| formula | system | functional | d_C-P (new bond, final state) [Å] | d_Cl-In (new bond, final state) [Å] |
|---|---|---|---|---|
| (2×4) mixed-dimer phase of the bare InP(001) surface | reaction CCl4(g) → CCl3* + Cl* (dissociative adsorption; CCl3 goes to the P atom and Cl to the In atom) at the two atoms of one dimer (bare In and bare P), 2.77 nm² cell | r2SCAN+rVV10 | 1.87 | 2.38 |